Simulation summary

r²SCAN run on amorphous InZnO_x (In/Zn = 1/1), O atom (bonded to 4 In; 3.49 Å from the defect) at interstitial H (charge +1; as a hydroxyl; nearest metals Zn at 2.3 Å, Zn at 2.5 Å, In at 2.7 Å, Zn at 2.7 Å and In at 2.9 Å) (remark: such values missed their lab check; a learned potential made the glass; includes a lasting rearrangement of the glass) finished: C_Q(¹⁷O) = -0.80 MHz, EFG tensor asymmetry = 0.61
LAK on r2SCAN geometries run on a-In–Ga–Zn–O with cation ratio In:Ga:Zn = 2:1:2, O atom (bonded to 2 In and 2 Ga; 3.18 Å from the defect) at interstitial H (charge -1; as a hydroxyl; nearest metals Zn at 2.4 Å, Ga at 2.5 Å, Ga at 2.6 Å, In at 2.8 Å and Ga at 2.8 Å) (remark: such values missed their lab check; a learned potential made the glass; the structure isn't a minimum in HSE06; it may ionize in a larger cell; metals trap two of the electrons, and in HSE06 such forms are almost never as stable as charge +1; includes a lasting rearrangement of the glass) finished: C_Q(¹⁷O) = -2.24 MHz
HSE06 on r2SCAN geometries run on a-In–Ga–Zn–O with cation ratio In:Ga:Zn = 5:1:3, O atom (bonded to 4 In; 2.70 Å from the defect) at interstitial H (charge -1; as H on metal; nearest metals In at 1.8 Å, In at 2.1 Å, Zn at 2.3 Å, In at 3.2 Å and In at 3.3 Å) (remark: such values missed their lab check; a learned potential made the glass; usually not the lowest form at this charge; includes a lasting rearrangement of the glass) finished: C_Q(¹⁷O) = 3.30 MHz
LAK on r2SCAN geometries run on amorphous In-Ga-Zn oxide (In:Ga:Zn = 4:1:1), O atom (bonded to 2 In and 1 Ga at 1.84 to 2.06 Å), defect-free, quenched sample 3 (remark: such values missed their lab check; a learned potential made the glass) finished: C_Q(¹⁷O) = 3.73 MHz
r²SCAN run on amorphous In-Ga-Zn oxide (In:Ga:Zn = 10:1:1), O atom (bonded to 4 In; to 3 In without the defect; 2.66 Å from the defect) at interstitial H (charge -1; as H on metal; nearest metals In at 1.8 Å, In at 2.1 Å, In at 2.8 Å, In at 2.8 Å and In at 2.8 Å) (remark: such values missed their lab check; a learned potential made the glass; usually not the lowest form at this charge) finished: C_Q(¹⁷O) = 2.85 MHz, EFG tensor asymmetry = 0.43
HSE06 on r2SCAN geometries run on amorphous In2O3, O atom (bonded to 4 In; 3.54 Å from the defect) at interstitial H (charge -1; as a hydroxyl; nearest metals In at 2.7 Å, In at 2.8 Å, In at 2.9 Å, In at 3.0 Å and In at 3.1 Å) (remark: such values missed their lab check; a learned potential made the glass; it may ionize in a larger cell; metals trap two of the electrons, and in HSE06 such forms are almost never as stable as charge +1) finished: C_Q(¹⁷O) = 2.86 MHz
r²SCAN run on amorphous In-Ga-Zn oxide (In:Ga:Zn = 1:1:4), O atom (bonded to 1 Ga and 3 Zn; 3.05 Å from the defect) at an O vacancy (charge 0; the missing O was bonded to 4 Zn; nearest metals Zn at 1.7 Å, Zn at 1.9 Å, Zn at 1.9 Å, Zn at 3.0 Å and In at 3.4 Å) (remark: such values missed their lab check; a learned potential made the glass) finished: C_Q(¹⁷O) = -1.48 MHz, EFG tensor asymmetry = 0.54
LAK on r2SCAN geometries run on amorphous In-Ga-Zn oxide (In:Ga:Zn = 3:1:2), O atom (bonded to 2 In, 1 Ga and 1 Zn at 1.88 to 2.23 Å), defect-free, quenched sample 2 (remark: such values missed their lab check; a learned potential made the glass) finished: C_Q(¹⁷O) = 2.96 MHz
HSE06 on r2SCAN geometries run on low-density a-InGaZnO4 model with ρ = 5.24 g·cm⁻³, O atom (of a hydroxyl; neighbours Zn at 2.01 Å (which has 4 O), In at 2.26 Å (6 O), In at 2.29 Å (3 O); H at 0.972 Å; 0.97 Å from the defect) at interstitial H (charge -1; as a hydroxyl; nearest metals Zn at 2.4 Å, Ga at 2.6 Å, In at 2.6 Å, In at 2.7 Å and Ga at 2.9 Å) (remark: such values missed their lab check; a learned potential made the glass; metals trap two of the electrons, and in HSE06 such forms are almost never as stable as charge +1) finished: C_Q(¹⁷O) = -6.12 MHz, EFG tensor asymmetry = 0.44
HSE06 on r2SCAN geometries run on a-In–Ga–Zn–O with cation ratio In:Ga:Zn = 5:1:6, O atom (bonded to 3 In and 1 Zn; 3.16 Å from the defect) at interstitial H (charge -1; as a hydroxyl; nearest metals In at 2.6 Å, Zn at 2.6 Å, In at 2.7 Å, Zn at 2.7 Å and In at 2.8 Å) (remark: such values missed their lab check; a learned potential made the glass; the structure isn't a minimum in HSE06; it may ionize in a larger cell; metals trap two of the electrons, and in HSE06 such forms are almost never as stable as charge +1; the sign means little, as η is near 1) finished: C_Q(¹⁷O) = 1.76 MHz
LAK on r2SCAN geometries run on a-In–Ga–Zn–O with cation ratio In:Ga:Zn = 1:1:2, O atom (bonded to 2 In and 2 Zn; 2.90 Å from the defect) at an O vacancy (charge 0; the missing O was bonded to 1 In, 1 Ga and 2 Zn; nearest metals Ga at 1.7 Å, Zn at 1.7 Å, In at 1.8 Å, Zn at 2.3 Å and In at 3.4 Å) (remark: such values missed their lab check; a learned potential made the glass) finished: C_Q(¹⁷O) = -2.16 MHz
HSE06 on r2SCAN geometries run on amorphous InGaO_x (In/Ga = 1/5), O atom (bonded to 3 Ga; 3.79 Å from the defect) at interstitial H (charge +1; as a hydroxyl; nearest metals Ga at 2.4 Å, Ga at 2.5 Å, In at 2.5 Å, Ga at 2.8 Å and Ga at 2.9 Å) (remark: such values missed their lab check; a learned potential made the glass) finished: C_Q(¹⁷O) = 6.33 MHz